Simulation summary

| formula | space group | system | functional | result | experiment |
|---|---|---|---|---|---|
| Sr4Li3AgTe4F4 | I-42m | -3% uniaxial strain along [110] | DFT-PBEsol | m_e* 0.30 m_0 | - |
| LiNbO3-type zinc metatitanate | - | - | DD-r2SCANH | calculated lowest direct bandgap 4.901 eV | ZnTiO3 (R-3): band gap = 3.1 eV |